DFT results

When intermetallic MgZrPd₂ (space group P6₃/mmc, no. 194) is calculated with DFT-r2SCAN, the B0 is 129 GPa.
When Hf₈SiC₃ (space group R-3m, no. 166) is calculated with SevenNet-l3i5 (machine-learned potential), the B0 is 98 GPa.